Task: estimate the r2SCAN+rVV10 result for intermetallic Ni3Au3Sn2 [R-3m].
Answer: density of states within about 0.2 eV of the Fermi level 0.448 states/eV per atom

Task: estimate the RPBE result for titanium molybdenum silicide (TiMoSi) [P-62m].
Answer: density of states within about 0.2 eV of the Fermi level 0.972 states/eV per atom

Q: What does GGA-PBEsol give for Rh2CdSn [Fm-3m]?
A: The density of states within about 0.2 eV of the Fermi level is 0.616 states/eV per atom and the mean Fermi velocity is 3.793 10⁵ m/s.

Q: What does GGA-PBE give for intermetallic ZnInAl [P4mm]?
A: The density of states within about 0.2 eV of the Fermi level is 0.372 states/eV per atom and the mean Fermi velocity is 9.511 10⁵ m/s.

Task: estimate the r2SCAN+rVV10 result for 1T-tantalum diselenide [P-3m1].
Answer: density of states within about 0.2 eV of the Fermi level 0.512 states/eV per atom, mean Fermi velocity 5.253 10⁵ m/s, shear modulus (Hill average) 29.84 GPa, Young's modulus (Hill average) 72.57 GPa, energy relative to the trigonal prismatic (2H) structure 17.89 meV/atom and Poisson's ratio (Hill average) 0.216

Q: What does GGA-PBE give for intermetallic Co3Pd2Ni2 [R3m] (-0.8% isotropic strain within the (0001) plane)?
A: The density of states within about 0.2 eV of the Fermi level is 1.288 states/eV per atom, the spin polarisation near the Fermi level is -71.56 %, the largest spin moment on one atom is 1.858 μB, the energy relative to the unstrained cell is 1.912 meV/atom and the mean in-plane stress, positive in tension is -3.248 GPa.

Q: What does rSCAN give for intermetallic RuNiAl3 [I4mm]?
A: The density of states within about 0.2 eV of the Fermi level is 0.302 states/eV per atom.

Q: What does GGA-PBEsol give for hcp tantalum [P63/mmc]?
A: The density of states within about 0.2 eV of the Fermi level is 1.240 states/eV per atom and the mean Fermi velocity is 5.137 10⁵ m/s.

Q: What does GGA-PBE give for W2MoGeSi5 [Cm]?
A: The density of states within about 0.2 eV of the Fermi level is 0.112 states/eV per atom.

Q: What does WC give for intermetallic AgCu2In [F-43m] (P = 6 GPa)?
A: The density of states within about 0.2 eV of the Fermi level is 0.259 states/eV per atom and the mean Fermi velocity is 13.04 10⁵ m/s.

Task: estimate the GGA-PBEsol result for BiSbTe3 [C2/m] (remark: doubtful).
Answer: density of states within about 0.2 eV of the Fermi level 0.045 states/eV per atom

Q: What does r²SCAN give for tin silicide (SnSi7) [P3m1]?
A: The density of states within about 0.2 eV of the Fermi level is 0.059 states/eV per atom.

Q: What does GGA-PBE give for intermetallic MnCoPdNi [Pmmm]?
A: The density of states within about 0.2 eV of the Fermi level is 1.040 states/eV per atom, the mean Fermi velocity is 2.725 10⁵ m/s, the spin polarisation near the Fermi level is -45.92 % and the largest spin moment on one atom is 3.387 μB.

Q: What does r²SCAN give for manganese telluride [P63/mmc] (-1.2% isotropic strain within the (0001) plane)?
A: The density of states within about 0.2 eV of the Fermi level is 0.985 states/eV per atom, the mean Fermi velocity is 2.828 10⁵ m/s, the spin polarisation near the Fermi level is -45.36 % and the largest spin moment on one atom is 3.075 μB.
In experiments on unstrained MnTe (NiAs type, P63/mmc), the ordered moment is 5 μB (for Mn).

Q: What does SCAN give for Hf4C3N [R-3m]?
A: The density of states within about 0.2 eV of the Fermi level is 0.143 states/eV per atom.

Q: What does WC give for κ-carbide AlCo3C (remark: doubtful)?
A: The density of states within about 0.2 eV of the Fermi level is 0.511 states/eV per atom.